Calculated properties

HSEsol predicts that Ir7NiSnGe3 in Cm has a density of electronic states g(E) within roughly 0.4 eV on either side of the Fermi level of 0.398 states/eV per atom.
r2SCAN+D3(BJ)-ATM predicts that the Sc_Sn defect in stannite CZTSe (1 in 4) has a substitutional energy of -2.80 eV.
r2SCAN gives orthorhombic MgCu2O4 in Imma, no. 74 a density of electronic states g(E) within roughly 0.4 eV on either side of the Fermi level of 0.526 states/eV per atom, a spin polarisation near the Fermi level of -50.31 % and a largest single-site spin moment (m_max) of 0.583 μ_B.
PBEsol gives a 2D sheet of ordered In0.5Ga0.5Cl3 an ionization energy of 7.98 eV.
HSE06 gives the (11-20) surface of LuAgTe2 in P-3m1 (10.6 Å film) a calculated smallest direct gap of 1.684 eV.
HISS+SOC gives tetragonal AgIn2AsSe2(100) surface in I-4m2, no. 119 (6.4 Å film) (remark: doubtful: the run may have ended in a false, metastable or unconverged electronic or spin state) an ionization energy of 4.85 eV.
PBEsol gives the Vac_Ni (q = 0) defect (next to 6 Al and 4 Ni) in orthorhombic CaNi5Al7 in Imm2, no. 44 (26-atom cell, from the pure elements) a defect formation energy of 2.06 eV.
PBEsol gives the Cu_Au defect in hexagonal Au3Ag3Al2 in P-62m, no. 189 (1 in 9) a substitutional energy of 0.43 eV.
r2SCAN+D3(BJ) gives monoclinic AgZnGaS3 in Cm, no. 8 (remark: doubtful: it includes the strain energy of another functional's geometry) a heat of formation of -0.78 eV/atom.
r2SCAN predicts that B19 TiPd has a heat of formation of -0.55 eV/atom.
PBEsol gives orthorhombic Ir6NiGa5(001) surface in Immm, no. 71 (19.1 Å film) a mean nearest-neighbour distance of 2.550 Å, a distance between the top and bottom atomic planes of the slab of 17.57 Å and a minimum interatomic distance of 2.482 Å.
r2SCAN predicts that the Zn_Pt defect (next to 4 Cu and 8 Pt) in tetragonal Pt6CuSb in P4/mmm, no. 123 (1 in 24) has a substitutional energy of -0.96 eV.
r2SCAN+rVV10 predicts that a 2D sheet of monoclinic CoI3 in C2/m, no. 12 (1 layer) has a cleavage energy E_cl of 0.25 J m⁻².
r2SCAN predicts that a film, in (100) orientation, of Rh2Ge (about 11 Å thick, with Ir for the outermost Rh) has a workfunction of 4.74 eV.
MS-PBEl gives a (110) film of BaZn (about 11 Å thick, with La for the outermost Ba) a density of electronic states g(E) within roughly 0.2 eV on either side of the Fermi level of 0.855 states/eV per atom.
PBEsol predicts that the Vac_C (q = 0) defect (next to 4 Nb and 2 Ta) in cubic ordered Ta0.25Nb0.75C in Pm-3m, no. 221 (32-atom cell) has a density of electronic states g(E) within roughly 0.4 eV on either side of the Fermi level of 0.365 states/eV per atom.
r2SCAN+rVV10 gives the Co_Ge defect (6-fold site) in monoclinic CaGe2O5 (1 in 8) (remark: doubtful: the cells may differ in a second way, such as a distortion that only some of them made, so their differences needn't come from the stated change) a calculated largest energy gap near the Fermi level of 1.251 eV.
PBEsol gives the (010) surface of In6Ga2Bi in C2/m (7.0 Å film) an E_surf of 0.44 J m⁻².
HSE06 predicts that orthorhombic Au6CuAl2(001) surface in Fmmm, no. 69 (6.2 Å film) has a calculated E_g of 0.00 eV.
OFR2 predicts that orthorhombic AuIn(001) surface in Cmcm, no. 63 (12.8 Å film) (remark: doubtful: it includes the strain energy of another functional's geometry) has an E_surf of 0.89 J m⁻².
r2SCAN predicts that trigonal BaRhTeO6(11-20) surface in P312, no. 149 (10.5 Å film) has an E_surf of 1.01 J m⁻².
r2SCAN predicts that monoclinic Fe2Ir(100) surface in C2/m, no. 12 (12.5 Å film) has a mean nearest-neighbour distance of 2.498 Å, a distance between the top and bottom atomic planes of the slab of 11.66 Å and a minimum interatomic distance of 2.413 Å.
rVV10 gives N substituting for Se (site 3 of 5) in NbW3Se5Te3 in P3m1 (1 in 15) a substitutional energy of 1.09 eV.
HISS predicts that monoclinic LuPd3Au in Cm, no. 8 has a density of electronic states g(E) within roughly 0.4 eV on either side of the Fermi level of 0.348 states/eV per atom.